Computed values

PBEsol predicts that MoNi2Cu (P4/mmm) has a volume per atom of 11.8 Å^3/atom. r²SCAN predicts that orthorhombic Sr2Cu2In (Immm) has a bulk resistivity at room temperature of 30.5 micro-ohm cm. r²SCAN gives orthorhombic PtAu5 (Cmmm) a unit cell dimension a of 4.174 angstrom, a unit cell dimension b of 12.08 angstrom, a unit-cell edge length c of 4.074 angstrom, a volumetric mass density of 19.08 g/cm^3, an average nearest-neighbor distance of 2.851 angstrom and a shortest Au–neighbor distance in the first coordination shell of 2.845 angstrom. PET-OMAD-S (machine-learned potential) gives Ag2Al2STeSe2 (C2) (-1% biaxial strain in the (001) plane) a volume per atom of 24.3 Å^3/atom. PBEsol on HSE06 bands + spin-orbit coupling predicts that zincblende aluminum phosphide ((111) plane strained biaxially by -0.8%) has a 300 K electron mobility averaged over x, y and z of 571.0 cm² V⁻¹ s⁻¹, an average electron mobility μe parallel to the strain plane at 300 K of 550.6 cm² V⁻¹ s⁻¹, an electron mobility μe normal to the strain plane at 300 K of 611.7 cm² V⁻¹ s⁻¹, an isotropically averaged hole mobility (T = 300 K) of 131.4 cm² V⁻¹ s⁻¹, an average hole mobility in the strained plane at 300 K of 170.5 cm² V⁻¹ s⁻¹ and a mobility of holes along the normal to the strained plane at T = 300 K of 53.24 cm² V⁻¹ s⁻¹. As measured, unstrained AlP (zincblende, F-43m) has an electron mobility of 80 cm²/(V s) (300 K, intrinsic). optB88-vdW predicts that SnAs2Te4 (R-3m) has a bulk elastic modulus of 35 GPa. r²SCAN gives Ba2ZnH6 (P-3m1) a conduction-band effective mass of 0.38 m0. HISS predicts that In4Al3As2Sb5 (R3m) (+1% uniaxial strain along [0001]) has a theoretical E_gap of 0.44 eV. rVV10 gives monoclinic MgB2F8 (C2/m) a volume per atom of 11.6 Å^3/atom. PBEsol gives Ba3NiO4 (R-3c) (+1.2% uniaxial strain along [11-20]) a lowest zone-center optical phonon frequency (negative if imaginary) of 58.85 cm⁻¹. r²SCAN predicts that monoclinic RbAg2AuS2 (C2/m) has a conduction-band effective mass of 0.43 m0. r²SCAN predicts that orthorhombic La2AlSn (Amm2) (remark: without LO-TO splitting) has a highest optical phonon frequency at Γ of 244 cm⁻¹. PBEsol predicts that CaNi4AsP2 (P4/mmm) (remark: without LO-TO splitting) has a highest optical phonon frequency at Γ of 368 cm⁻¹. HSE06 gives cubic ScAlF6 (Fm-3m) a theoretical minimum direct band gap of 9.242 eV. HSE06 predicts that cubic CaAu2In (Fm-3m) has a DOS within ~0.2 eV of EF of 0.306 states/eV per atom and an average Fermi velocity of 12.47 10⁵ m/s. HSEsol gives cubic Ti3SnC (Pm-3m) a DOS within ~0.2 eV of EF of 0.515 states/eV per atom. PBEsol predicts that tetragonal Sr4GeSe5 (I4) has a volume per atom of 28.6 Å^3/atom. PBEsol predicts that monoclinic Ba2MgCdZn2Se6 (C2/m) ((010) plane strained biaxially by +0.8%) (remark: without LO-TO splitting) has a highest optical phonon frequency at Γ of 239 cm⁻¹. SCAN+rVV10 predicts that orthorhombic Y2ScAlN4 (Pmmm) has an orientationally averaged effective hole mass (harmonic average) of 0.348 m0. rMS-RPBEl predicts that cubic LiTaRuSn (F-43m) has a conduction-band effective mass of 0.43 m0. EV93 predicts that trigonal RbAgHfF6 (P312) (constrained to the KAgHfF6 lattice) has a mean high-frequency relative permittivity of 2.110, an isotropically averaged refractive index n(λ → ∞) of 1.453 and a signed birefringence (nε − nω) of -0.058. rVV10 gives monoclinic Ti2PtS4Se2 (C2/m) (constrained to the Sn2PtS4Se2 lattice) (remark: without LO-TO splitting) a highest optical phonon frequency at Γ of 325 cm⁻¹. HSE06 predicts that hcp Mg (P63/mmc) (-3.6% uniaxial strain along [11-20]) has a DOS within ~0.2 eV of EF of 0.352 states/eV per atom and an average Fermi velocity of 10.49 10⁵ m/s. r²SCAN predicts that trigonal Rb3ClBr2 (P-3m1) has a conduction-band effective mass of 0.40 m0.